Computed values

With r2SCAN meta-GGA, we obtain for Sn_Ru at the Σ3 (111)[11̄0] STGB in CsCl-type RuAl (solute on the Ru site 1.2 Å away from the interface plane, boundary area of 0.62 nm² per solute atom) (remark: not checked against measurements) a segregation energy from substitutional solution in the RuAl bulk (negative when the solute is bound) of -0.03 eV.